Compound  Symmetry  Theory  Result
MgRhCu4  F-43m  r2SCAN meta-GGA  interband contribution to ε2 at 0.5 eV 76; interband contribution to ε2 at 0.75 eV 46; interband contribution to ε2 at 1 eV 43; interband contribution to ε2 at 1.25 eV 39; interband contribution to ε2 at 1.5 eV 35; interband contribution to ε2 at 2 eV 29
NbFeNiAl  F-43m  r2SCAN meta-GGA  interband contribution to ε2 at 0.5 eV 2.9; interband contribution to ε2 at 0.75 eV 19; interband contribution to ε2 at 1 eV 27; interband contribution to ε2 at 1.25 eV 40; interband contribution to ε2 at 1.5 eV 33; interband contribution to ε2 at 2 eV 24
Sc2Zn3In3  Pmmm  r2SCAN meta-GGA  interband contribution to ε2 at 0.5 eV 28; interband contribution to ε2 at 0.75 eV 24; interband contribution to ε2 at 1 eV 24; interband contribution to ε2 at 1.25 eV 24; interband contribution to ε2 at 1.5 eV 26; interband contribution to ε2 at 2 eV 30
PdAu6Al  Amm2  r2SCAN meta-GGA  interband contribution to ε2 at 3 eV 9.0; interband contribution to ε2 at 5 eV 5.1
Sr2Al3Sn  R-3m  r2SCAN meta-GGA  interband contribution to ε2 at 0.5 eV 48; interband contribution to ε2 at 0.75 eV 45; interband contribution to ε2 at 1 eV 40; interband contribution to ε2 at 1.25 eV 39; interband contribution to ε2 at 1.5 eV 32; interband contribution to ε2 at 2 eV 17
V4Mn3Co  Pmmm  r2SCAN meta-GGA  interband contribution to ε2 at 0.5 eV 53; interband contribution to ε2 at 0.75 eV 39; interband contribution to ε2 at 1 eV 38; interband contribution to ε2 at 1.25 eV 34; interband contribution to ε2 at 1.5 eV 30; interband contribution to ε2 at 2 eV 22
TaRhPd2  P4/mmm  r2SCAN meta-GGA  interband contribution to ε2 at 0.5 eV 8.9; interband contribution to ε2 at 0.75 eV 13; interband contribution to ε2 at 1 eV 19; interband contribution to ε2 at 1.25 eV 30; interband contribution to ε2 at 1.5 eV 37; interband contribution to ε2 at 2 eV 43
Y2Pt4Zn3Ga  P-4m2  r2SCAN meta-GGA  interband contribution to ε2 at 3 eV 8.3; interband contribution to ε2 at 5 eV 6.0